First-principles data

When an O atom (bonded to 2 In, 1 Ga and 1 Zn; 3.44 Å from the defect) at interstitial H (charge -1; as H on metal; nearest metals In at 1.8 Å, Ga at 1.9 Å, Ga at 2.3 Å, In at 2.6 Å and Ga at 3.7 Å) in amorphous In-Ga-Zn-O (In:Ga:Zn = 3:2:1) is calculated with DFT-r2SCAN (remark: not checked against measurements; a learned potential made the glass; usually not the lowest form at this charge; includes a lasting rearrangement of the glass; without the cell's charged background, about 0.2 eV higher per unit of positive charge; with the core hole its sign may differ), the initial-state oxygen 1s core-electron binding energy minus its mean value in the film without defects is 0.57 eV and the change in the atom's initial-state O 1s binding energy on introducing the defect is 0.12 eV.
We ran r2SCAN on r2SCAN+rVV10 geometries on a surface N atom (bonded to H and Si, and to W of the adsorbate; level with the adsorbate-free surface's top heavy atom) beside intact adsorbed WF6 on β-Si3N4 (10-10) with surface densities of 4.5 nm⁻² for NH2 and 4.5 nm⁻² for NH (coverage 0.76 per nm²) (remark: a bond of the surface opens) and found that its net Bader charge of the nitrogen atom in the ground state is -1.61 e and its final-state Bader charge of N, including the core-hole charge is -1.40 e.
When the reaction PtF6* + Si* → PtF5* + SiF* on Pt(111) is calculated with harmonic transition-state theory on RPBE//rev-vdW-DF2 (remark: the saddle is only one stage's, and another may be higher; a lower minimum lies just before the saddle; DFT didn't follow the whole path), the log10 of the forward rate constant in s⁻¹ at 200 °C, per site at unit coverages is 12.2, the log10 of the forward rate constant in s⁻¹ at 300 °C, per site at unit coverages is 12.2 and the log10 of the forward rate constant in s⁻¹ at 400 °C, per site at unit coverages is 12.3.
We ran TASK on r2SCAN geometries on iodine-doped CdTe (F-43m) with a dopant concentration of 2.3×10²⁰ atoms/cm³ (1.56% of the tellurium replaced) (periodic array of neutral dopants, at the undoped r2SCAN+rVV10 lattice, no spin-orbit coupling) (remark: not checked against measurements) and found that its Fermi level relative to the conduction band minimum in the rigid-band model of the undoped host with the same number of electrons is 0.662 eV and its rigid-band DOS at E_F of the host at the same n-type carrier concentration is 7.6e+20 per eV per cm³.